Calculated properties

With DD-r2SCANH, we obtain for O1-nickel dioxide [P3̄m1, No. 164] (+3% strain along the [0001] axis, no transverse cell relaxation) a calculated smallest direct gap of 2.656 eV.

Calculations on C₄H₄TlI₃N₂ [P1̄, No. 2] (+1.5% strain along the [010] axis, no transverse cell relaxation) with PBE0+SOC yield a calculated smallest direct gap of 3.450 eV.

Calculations on wurtzite CdS [P63mc] with DD-r2SCANH yield a calculated smallest direct gap of 2.545 eV. Measurements on it find a band gap of 2.4 eV (greenockite).

With M06-SX, we obtain for MgZn₅Se₂Te₄ [P3m1, No. 156] (under uniaxial strain of +2.25% in the [11̄00] direction) a calculated smallest direct gap of 1.687 eV.

With GW (G0W0@r2SCAN), we obtain for BeSe (beryllium selenide) [P6₃/mmc, No. 194] (at a pressure of 6 GPa) a calculated smallest direct gap of 3.548 eV. When BeSe (zincblende, F-43m) at ambient pressure is measured, the smallest direct gap is 5.5 eV (direct gap at zone centre).

With HSE, we obtain for Cu₂TiSe₂Te [Imm2, No. 44] a calculated smallest direct gap of 1.518 eV.

Calculations on Rb₂Hg₃Sn₂S₈ [P1̄, No. 2] with DSH yield a calculated smallest direct gap of 3.367 eV.

With revM06, we obtain for Cd₃Hg₃TeS₃Se₂ [Cm, No. 8] a calculated smallest direct gap of 1.802 eV.